gaseous AlCl2(NHMe)⁻, doublet, anion of: dichloro(methylamido)aluminium by ωB97X-D3(BJ) -> stockholder (Hirshfeld) charge on Al 0.11 e, net charge on each Cl atom from Hirshfeld population analysis -0.37 e, Hirshfeld charge on the methylamido ligand -0.36 e, integrated spin density on the Al atom (Hirshfeld partitioning) 0.74, Hirshfeld N$_α$ − N$_β$ for each Cl atom 0.08, Hirshfeld spin population on the methylamido ligand 0.10
adsorbate-free Pd(111), etch step CCl4(g) → CCl3 (on 2 Pd) + Cl (on 3 Pd), where the CCl3 is held only through its Cl, with no bond from its C to the surface (CCl4 breaking its C-Cl bond), lateral cell area of 1.05 nm² by RPBE//r²SCAN+rVV10 (remark: not checked against measurements; a barrierless path may exist; its electronic state is in doubt) -> E$_a$ from the adsorbed state 0.08 eV, E$_{TS}$ relative to the separated reactants 0.65 eV, maximum energy climb along the reaction path, from any state to a later one 0.65 eV
aqueous complex formation ([Sn(H$_2$O)$_5$]^2+ + C$_2$H$_4$NO$_2$^- = [Sn(C$_2$H$_4$NO$_2$)(H$_2$O)$_2$]^+ + 3 H$_2$O), ligand, in any protonation state: glycinate by PBE0-D3(BJ)/SMD//B3LYP-D4 with 12 explicit outer waters (remark: the same calculation in ωB97M-V/SMD missed its lab check; the method's mean absolute error on like measurements is 2.2 log units) -> log stability constant (log₁₀ K) at 25 °C 6.5
CH$_2$C(C)C(CH$_2$)CH$_2$* dissociation to CH$_2$C(C)C(CH)CH$_2$* + H* at the (10-15) surface of ruthenium by harmonic transition-state theory on rev-vdW-DF2 (remark: this method missed its lab check on barriers) -> log10 k$_{fwd}$ (s⁻¹) at 200 °C 5.8, log10 k$_{fwd}$ (s⁻¹) at 300 °C 7.1, log10 k$_{fwd}$ (s⁻¹) at 400 °C 8.0, log10 of the site-normalized backward rate constant in s⁻¹ at unit coverages, 300 °C 3.8
ordered In$_{0.125}$Al$_{0.875}$N [Cm], point defect $\mathrm{B_{i}}$, chemically ordered alloy by DFT (r2SCAN) (remark: this charge state isn't settled) -> distance between B and its nearest neighbor N in the -1 charge state 1.41 Å
a shorted capacitor of tetragonal (P4mm) BaTiO3 (001) between Pt(001) electrodes, 9 cation planes thick, ending in TiO2, fcc Pt strained to fit the film, abrupt single-domain model, polarity named as it started, planes counted from the interface that the polarization points away from by r²SCAN+rVV10 (remark: not checked against measurements; the film lost most of its polarization as it relaxed) -> out-of-plane polar offset Δz(cation–anion) at cation plane 1 -0.05 Å, out-of-plane polar offset Δz(cation–anion) at cation plane 2 0.01 Å, out-of-plane polar offset Δz(cation–anion) at cation plane 3 0.01 Å, out-of-plane polar offset Δz(cation–anion) at cation plane 4 0.01 Å, out-of-plane polar offset Δz(cation–anion) at cation plane 5 0.01 Å, out-of-plane polar offset Δz(cation–anion) at cation plane 6 0.00 Å
adlayer of MoCp on Mo/Si-terminated tetragonal MoSi2(110), simulation cell of 1.25 nm² in the surface plane by RPBE//rev-vdW-DF2 (remark: not checked against measurements; at best metastable in rev-vdW-DF2) -> average formation energy per adsorbate with respect to solid Mo, CH$_4$ gas and H$_2$ gas, 4.0 adsorbates/nm² 7.13 eV
β-Si$_3$N$_4$(0001) termination carrying 6.0 NH$_2$ + 6.0 NH per nm², intact adsorbed ZnEt2, 0.67 nm⁻² coverage by r²SCAN on r²SCAN+rVV10 geometries -> adsorption-induced vacuum level shift ΔE$_{vac}$ (relative to the surface without adsorbate) 0.71 eV
hydroxylated monoclinic ZrO2(-111), with 4.5 bridging OH per nm², reaction [C4H8O]H* + Hf(NMe2)4 → [C4H8O]Hf(NMe2)3* + HNMe2 (Hf(NMe2)4 = tetrakis(dimethylamido)hafnium) at a full inhibitor layer of butanal (bound by butanal + H* → C4H9O*; 3.0 per nm²), less one molecule per cell,, 1.33 nm² cell by HSE06-D3(BJ)//r²SCAN+rVV10 (remark: not checked against measurements; an unconfirmed saddle) -> apparent activation energy relative to the separated reactants -0.91 eV, activation barrier relative to the adsorbed state 1.32 eV
amorphous SiO$_2$ surface bearing 4.1 OH groups per nm², reaction [C4H7O2]* + MoCl5 → Cl* + [C4H7O2]MoCl4 at a full inhibitor layer of butanoic acid (bound by nPrCOOH + OH* → C4H7O2* + H2O; 3.4 per nm²), less one molecule per cell,, lateral cell area: 1.45 nm² by r²SCAN+rVV10 (remark: not checked against measurements; one patch of a glass that a learned potential made; the slab has a lower form) -> apparent activation energy relative to the separated reactants 0.71 eV, activation barrier relative to the adsorbed state 1.89 eV, reaction energy to the adsorbed products, relative to the separated reactants -0.80 eV, overall reaction energy, separated reactants to separated products 0.14 eV
RuH$_2$(PF$_3$)* dissociation to RuH$_2$* + PF$_3$* over the Ru/Si-terminated CsCl-type RuSi(110) slab by rev-vdW-DF2 (remark: this method puts whole depositions too far uphill) -> reaction energy relative to isolated adsorbed species, without coadsorbate interactions 0.16 eV
otherwise clean Si(001) 2×1 surface with one substitutional Ga atom dimerised with the first atom, reaction H* + H* → H2(g) (recombinative desorption) at neighbouring atoms of two dimers in one row (Si-H and Si-H), 2.36 nm² slab cell by transition-state theory on RPBE//r²SCAN+rVV10 (remark: r2SCAN+rVV10 missed its lab check on barriers; a bare dimer is flat rather than buckled in some state) -> decadic logarithm of the kinetic constant for passing over the barrier, k in s⁻¹, at 400 °C -0.9, decadic logarithm of the kinetic constant for passing over the barrier, k in s⁻¹, at 600 °C 2.6, decadic logarithm of the kinetic constant for passing over the barrier, k in s⁻¹, at 800 °C 4.8, decadic logarithm of the kinetic constant for passing over the barrier, k in s⁻¹, at 1000 °C 6.2
non-polar Pbcn phase of Hf$_{0.5}$Zr$_{0.5}$O$_2$ with 3.12% of the cations replaced by Al and 3.12% by Ta, relaxed lattice parameters and positions (zero stress), one Hf$_{15}$Zr$_{15}$AlTaO$_{64}$ SQS, no configurational averaging by r²SCAN+rVV10 (remark: not checked against measurements) -> relative energy (polar Pca2_1 phase = 0) 60.6 meV per formula unit
isolated Ru adatom on Cu(111) whose top layer contains Au at a fraction of 1/4 by r²SCAN+rVV10 (remark: this method missed its lab check on metal adatoms; the added element's arrangement is assumed) -> energy change on adsorbing an isolated atom on the surface (negative if bound) -3.461 eV
bare tungsten(110), reaction Hf(NMe2)4 → C8H23HfN4* + H* (by C-H scission; Hf(NMe2)4 = tetrakis(dimethylamido)hafnium) at a full inhibitor layer of C6H6 (bound by C6H6 → C6H5* + ½ H2; 2.7 per nm²), 1.48 nm² slab cell, gas phase at 10 Pa by transition-state theory on optB88-vdW//r²SCAN+rVV10 (remark: not checked against measurements; with estimated vibrations) -> Arrhenius activation energy E$_a$ with the adsorbed state as initial state, T = 250 °C 1.36 eV, log10 k$_{fwd}$ (k$_{fwd}$ in s⁻¹, adsorbed reactant) at 250 °C -4.6, log10 of the reactive sticking probability at 250 °C -14.3
gas-phase reaction RuCp(SiH3)(CO)2 → RuCp(SiH3)(CO) + CO by a collision-limit estimate on PBE0-D3(BJ) (remark: not checked against measurements) -> upper limit of log10 k∞ (k∞ in s⁻¹) at 200 °C -4.2, upper limit of log10 k∞ (k∞ in s⁻¹) at 300 °C -0.3, upper limit of log10 k∞ (k∞ in s⁻¹) at 400 °C 2.5
Ti-substituted Pt(111) (one host atom replaced in the top layer) by RPBE on rescaled rev-vdW-DF2 geometries (remark: the same calculation in rev-vdW-DF2 missed its lab check on pure metals) -> substitution energy of Ti for Pt relative to bulk Ti and bulk Pt -2.95 eV, segregation energy relative to the equivalent site 4.6 Å below the surface (negative if this site is favored) 0.95 eV
MoP [P-6m2], free-standing (11-20) nanofilm (thickness 1.78 nm), conduction along [1-100] at 300 K, 11 atomic planes thick by DFT (r2SCAN) (remark: not checked against measurements; magnetic here, unlike the bulk, perhaps spuriously; functionals differ widely on its moments) -> ballistic conductance normalised to width 8.54 G₀/nm, ballistic conductance per unit area 0.372 ×10¹⁵ S/m², per-area ballistic conductance ratio (G/A)/(G/A)_bulk 0.627, conductivity normalised by its bulk value at the same constant τ 0.422, majority-spin fraction of the ballistic conductance 50 %
thermal atomic layer deposition of Mo on the (110) face of molybdenum from dicarbonyl(η5-cyclopentadienyl)nitrosylmolybdenum and then HCHO, doses: 10 Pa for 2 s then 100 Pa for 10 s, with 5 s purges by a mean-field microkinetic model on r²SCAN+rVV10//rev-vdW-DF2 (worse than guessing on published processes) (remark: this model missed its lab check; the model has no sink for the precursor's carbon, so any that stays limits growth; saturation is unsure, as dense layers rebuild the surface; no growth of Mo, with solid C favoured; that may be false, as this functional puts deposition too far uphill) -> net GPC (Mo, 100 °C) 0.00 atoms/nm², net GPC (Mo, 200 °C) 0.00 atoms/nm², net GPC (Mo, 300 °C) 0.00 atoms/nm², net GPC (Mo, 400 °C) 0.00 atoms/nm²
H atom transfer from adsorbed CH$_3$NH to the Al-terminated RuAl(100) surface, leaving CH$_3$N* by RPBE//rev-vdW-DF2 (remark: not checked against measurements) -> reaction energy relative to isolated adsorbed species, without coadsorbate interactions 0.75 eV
gas-phase ion-pair formation e⁻ + HfMeF3 → HfF3⁺ + CH3⁻ + e⁻ by r²SCAN-D4//ωB97X-D3(BJ) (remark: not checked against measurements) -> 0 K thermochemical limit for the reaction 11.42 eV
an O vacancy near the interface of nitrided SiO2 on Si(001), 1.2 Å into the amorphous SiO2 from interface 1, total charge 0, reaction: Si-Si + H2 → Si-H + H-Si by HSE06 + transition-state theory with a kT/h prefactor (remark: one path at one site in one model; not checked against measurements) -> order of magnitude, log10(k/s⁻¹), of the forward rate with zero-point vibrational energy correction at 125 °C -17.8, order of magnitude, log10(k/s⁻¹), of the forward rate with zero-point vibrational energy correction at 400 °C -5.0, decadic logarithm of the ZPVE-corrected rate constant of the reverse reaction in s⁻¹ at 125 °C -13.4, decadic logarithm of the ZPVE-corrected rate constant of the reverse reaction in s⁻¹ at 400 °C -2.4
a-Si$_2$N$_2$O with NH$_2$, OH and NH surface densities of 1.7, 3.4 and 3.4 nm⁻², MoCl5 adsorbed on a full inhibitor layer of (dimethylamino)trimethylsilane (bound by SiMe3(NMe2) + H* → SiC3H9* + C2H7N; 2.5 per nm²), lateral cell area: 1.18 nm² by transition-state theory on rev-vdW-DF2//r²SCAN+rVV10 (remark: not checked against measurements; one patch of a glass that a learned potential made; the slab has a lower form; with estimated vibrations) -> log10 of the molecular desorption rate constant in s⁻¹ at 250 °C 12.8
model native oxide of Cu: Cu$_2$O(100), bridging OH coverage 5.6 per nm², reaction O-H* + HfCp(NMe2)3 → O-Hf(C5H5)(NMe2)2* + HNMe2 (HfCp(NMe2)3 = (cyclopentadienyl)tris(dimethylamido)hafnium), lateral cell area: 1.43 nm² by HSE06-D3(BJ)//r²SCAN+rVV10 (remark: r2SCAN+rVV10 missed its lab check on barriers) -> activation barrier relative to the adsorbed state 0.27 eV, apparent activation energy relative to the separated reactants -1.07 eV
am-Ga$_2$O$_3$, O atom (neighbours Ga at 1.84 Å (which has 4 O), Ga at 1.85 Å (4 O), Ga at 1.88 Å (4 O); 3.72 Å from the defect) at an O vacancy holding one H (charge +1; as H on metal; the missing O was bonded to 3 Ga; nearest metals Ga at 1.7 Å, Ga at 1.9 Å, Ga at 2.1 Å, Ga at 3.3 Å and Ga at 3.4 Å) by LAK ΔSCF on r²SCAN geometries (remark: not checked against measurements; a learned potential made the glass; without the cell's charged background, about 0.2 eV higher per unit of positive charge) -> O 1s core-level shift (CLS) from the mean O binding energy in the pristine film 0.64 eV
single gas-phase pair of neutral Si atoms, lowest-energy state found, zero impact parameter, as a function of c.m. collision energy by scalar-relativistic CCSD(T) (remark: not checked against measurements) -> r$_{min}$(E = 1000 eV) 0.3921 Å, r$_{min}$(E = 3000 eV) 0.2386 Å
TiBr* → Ti* + Br* on Si-terminated TiSi$_2$(111) in the C54 structure by r²SCAN+rVV10//rev-vdW-DF2 (remark: the same calculation in rev-vdW-DF2 missed its lab check; the top lies below the separated reactants or products) -> energy barrier for the surface reaction from the adsorbed initial state 0.94 eV
free-standing Hf$_{0.5}$Zr$_{0.5}$O$_2$ slab (parent phase: polar orthorhombic Pca21, orientation: (111), cation layers: 5), P ∥ c, alternating Hf/Zr planes, 1 × (OH⁻ on the P+ face, H⁺ on the P− face) adsorbed per 45 Å² by r²SCAN+rVV10 (remark: not checked against measurements) -> cation sublattice layer spacing L1–L2 (L1 at the positive face of the polarization P) 2.960 Å, cation sublattice layer spacing L2–L3 (L1 at the positive face of the polarization P) 2.940 Å, cation sublattice layer spacing L3–L4 (L1 at the positive face of the polarization P) 2.949 Å, cation sublattice layer spacing L4–L5 (L1 at the positive face of the polarization P) 2.936 Å
H$_2$O$_2$(ads) on bare monoclinic-phase HfO$_2$(-111), adsorbed as the whole molecule, 0.76 per square nanometre by r²SCAN+rVV10 (remark: at best metastable, as a reacted form is lower in r2SCAN+rVV10) -> shortest O(adsorbate)-Hf(surface) bond length 2.22 Å, minimum H···O distance of the O–H···O hydrogen bonds donated by the adsorbate 1.36 Å, largest Δr(O–H) upon adsorption 0.140 Å, maximum change in O–O bond length upon adsorption 0.003 Å
gas-phase dissociative ionization e⁻ + tBu-dad → (CH3)3CNCHCHN⁺ (as loosely held pieces) + tBu + 2 e⁻, parent molecule: 1,4-di-tert-butyl-1,4-diazabutadiene by r²SCAN-D4//ωB97X-D3(BJ) -> 0 K thermochemical limit for the reaction 9.09 eV
the 180° domain wall on (11-20) in wurtzite Al0.583Mg0.208Hf0.208N, the armchair inversion boundary, one random arrangement of 240 sites by LDA on r²SCAN+rVV10 geometries (remark: not checked against measurements) -> domain wall formation energy (DWE) 228 mJ/m², mean E$_b$ for domain wall motion by one step, wall kept flat 153 mJ/m²
β-ZrF4(100), ligand transfer F* + Si(CH3)4 → CH3* + SiF(CH3)3, which hands CH3 to a top Zr atom (originally bonded to 6 F), 1.54 nm² cell by transition-state theory on r²SCAN+rVV10 (remark: this method missed its lab check on barriers; a lower path may exist) -> log10(k/s⁻¹) from the adsorbed state at 150 °C -6.4, log10(k/s⁻¹) from the adsorbed state at 250 °C -3.0, log10(k/s⁻¹) from the adsorbed state at 350 °C -0.7